Calculated properties

[DD-PBE0 on HSE06 geometries] hexagonal La2O3 in P-3m1, Hf on La's site next to interstitial O, charge 0, spin 1/2, about Cs symmetry, nucleus: La with 7 O at 2.33 to 2.92 Å, 5.27 Å from the atom with the most spin (remark: this charge is never the stable one; the isotropic part lacks core polarization): A_iso(¹³⁹La) = -5.92 MHz, ¹³⁹La dipolar hyperfine term A_dip (A∥ = A_iso + 2A_dip) = 0.52 MHz